Calculated properties

PBEsol run on orthorhombic ordered RbLiZn0.5Cd0.5Se2 in No. 21 finished: enthalpy of formation = -1.05 eV per atom
optB88-vdW run on hexagonal HfZr2 in No. 191, neutral Zr vacancy defect (Vac_Zr), 36-atom supercell finished: average DOS within approximately ±0.4 eV of the Fermi level = 1.076 states/eV per atom
r2SCAN+D3(BJ)-ATM run on AlB2-type VB2 in P6/mmm, (10-11) surface, 3.9 Å film finished: average DOS within approximately ±0.2 eV of the Fermi level = 0.321 states/eV per atom
rVV10 run on tetragonal NbSiSe in No. 129 finished: average DOS within approximately ±0.2 eV of the Fermi level = 0.454 states/eV per atom, G_VRH = 35.56 GPa, E_VRH = 89.94 GPa, C11 = 213.1 GPa, C12 = 53.13 GPa, C13 = 27.25 GPa
r2SCAN run on orthorhombic ordered InP0.5As0.5 in No. 24, In-site Hg (Hg_In) (site 2 of 3), on 1 of 16 sublattice sites finished: unit cell dimension a = 5.986 Å, unit-cell parameter b = 5.987 Å, lattice parameter c = 24.14 Å, avg. dopant–NN distance (4 neighbors) = 2.600 Å, change in average atomic volume = -0.168 %
r2SCAN+rVV10+SOC run on tetragonal Rh4Cu5 in No. 139, neutral Cu on the Rh site (Cu_Rh), Rh-rich limit, 27-atom supercell finished: formation enthalpy = -0.16 eV
TM run on monoclinic Hf2Pt3Se5Te5 in No. 8 finished: average DOS within approximately ±0.4 eV of the Fermi level = 0.308 states/eV per atom
r2SCAN run on cubic CaYAgIn in No. 216, In-site Si (Si_In), on 1 of 8 sublattice sites finished: ΔE_sub = -0.21 eV
HSE06 run on YNi4Sb2 in P42/mnm, neutral Sb vacancy, 28-atom cell finished: average DOS within approximately ±0.4 eV of the Fermi level = 0.491 states/eV per atom
SOGGA run on tetragonal YTiIr2Al in No. 119, (100) slab, 4.0-Å-thick slab finished: surface energy σ = 1.89 J/m²
MACE-MPA-0 (machine-learned potential) run on tetragonal Ni2AuIn in No. 119 finished: enthalpy of formation = -0.04 eV per atom
LDA run on monoclinic CuAlSSe in No. 9, (010) slab, 3.8-Å-thick slab finished: conduction band minimum below the vacuum level = 3.64 eV
HLE17 run on bcc chromium, (311) slab, 11.5-Å-thick slab finished: average DOS within approximately ±0.2 eV of the Fermi level = 1.008 states/eV per atom
r2SCAN+SOC run on monoclinic Ti3Ta3Si4 in No. 5, Si-site Sb (Sb_Si) (site 3 of 3), on 1 of 12 sublattice sites (remark: doubtful: it includes the strain energy of another functional's geometry) finished: ΔE_sub = 2.11 eV
LDA run on tetragonal RuPdGa2 in No. 123, (110) slab, 6.5-Å-thick slab (remark: doubtful: it includes the strain energy of another functional's geometry) finished: surface energy σ = 1.75 J/m²
LAK run on Ta5Ti3Si8 in Cm (remark: doubtful: it includes the strain energy of another functional's geometry) finished: enthalpy of formation = -0.52 eV per atom
vdW-DF3-opt2 run on Zr3Au2In in P4/mmm, W substituting for Zr (next to 4 Au, 4 In and 4 Zr), 1 in 12 finished: average DOS within approximately ±0.4 eV of the Fermi level = 0.884 states/eV per atom
SevenNet-l3i5 (machine-learned potential) run on monoclinic Mg6YSc3Co4 in No. 8 (remark: doubtful: it relaxed to a cell whose proportions differ from the given one's by over 8%) finished: V/N = 20.0 Å^3/atom
HSE06 run on triclinic Tl2SiSe3 in No. 2, Se-site I (I_Se) (site 3 of 3), 16.7% I-doped finished: calculated maximum gap around the Fermi energy = 1.684 eV, calculated HOMO-LUMO gap = 0.000 eV [lab value: undoped Tl2SiSe3 (phase not stated): band gap 2.1 eV]
r2SCAN+D3(BJ)-ATM run on trigonal TaWN in No. 157, (10-10) slab, 18.0-Å-thick slab finished: average DOS within approximately ±0.2 eV of the Fermi level = 0.507 states/eV per atom
rVV10 run on PdNi5Se8 in I-4m2, neutral Se vacancy (next to 4 Ni), 28-atom cell, from the pure elements (remark: doubtful: it includes the strain energy of another functional's geometry) finished: formation enthalpy = 1.66 eV
optB88-vdW run on In2Al2AsSb3 in Pm, Sn substituting for In (next to 4 Sb), 1 in 8 finished: calculated HOMO-LUMO gap = 0.000 eV
HSE06 run on orthorhombic ZrHf2S in No. 63 finished: enthalpy of formation = -0.82 eV per atom
r2SCAN run on Ag3BiSe4 in I-42m, Mg substituting for Ag (site 1 of 2), 1 in 12 finished: average DOS within approximately ±0.4 eV of the Fermi level = 0.528 states/eV per atom
PBEsol run on rhombohedral KTbS2 in No. 166, (11-20) slab, 8.0-Å-thick slab finished: maximum spin magnetic moment on a single atom = 5.874 μ_B
PBEsol+D3(BJ) run on rhombohedral ordered In0.5Ga0.25Al0.25As in No. 160, neutral Al on the In site (Al_In) (site 1 of 2), 32-atom supercell, referenced to the pure elements (remark: doubtful: it includes the strain energy of another functional's geometry) finished: formation enthalpy = -0.37 eV
PET-OMAD-S (machine-learned potential) run on trigonal Sc4Ga2CN in No. 164, neutral N vacancy defect (Vac_N), 32-atom supercell, referenced to the pure elements finished: formation enthalpy = 4.84 eV
HSE06 run on monoclinic K2ScSbTe4 in No. 10, neutral Sb on the Sc site (Sb_Sc), 32-atom supercell finished: calculated maximum gap around the Fermi energy = 1.693 eV, calculated HOMO-LUMO gap = 1.693 eV
HSE06 run on monoclinic Rb2TeO2F4 in No. 12 finished: unit cell dimension a = 10.62 Å, unit-cell parameter b = 6.025 Å, lattice parameter c = 4.996 Å, mass per unit volume = 4.226 g/cm³, avg. NN distance r_NN = 2.140 Å, interaxial angle β in the conventional cell = 92.56 deg
HISS+SOC run on monoclinic CsAuSe3 in No. 15, (001) slab, 10.6-Å-thick slab finished: calculated band gap E_g = 2.72 eV
optPBE-vdW run on orthorhombic Y2SSe2 in No. 63, neutral S vacancy defect (Vac_S), 30-atom supercell, referenced to the pure elements (remark: doubtful: it includes the strain energy of another functional's geometry) finished: formation enthalpy = 4.57 eV
r2SCAN+rVV10 run on Y6C2PS3 in C2/m, B substituting for C, 1 in 6 finished: average DOS within approximately ±0.4 eV of the Fermi level = 0.153 states/eV per atom